Task: estimate the hybrid DFT (HSE06) result for the W interstitial in Al$_7$BN$_8$ (space group Cm) (an ordered alloy) (remark: this charge state isn't settled).
Answer: nearest-neighbour distance d$_{NN}$ of W (neighbour: N), charge +5 1.78 Å, nearest-neighbour distance d$_{NN}$ of W (neighbour: N), charge +4 1.75 Å, nearest-neighbour distance d$_{NN}$ of W (neighbour: N), charge +2 1.95 Å, nearest-neighbour distance d$_{NN}$ of W (neighbour: B), charge +1 1.90 Å, nearest-neighbour distance d$_{NN}$ of W (neighbour: B), charge 0 1.84 Å and nearest-neighbour distance d$_{NN}$ of W (neighbour: B), charge -1 1.85 Å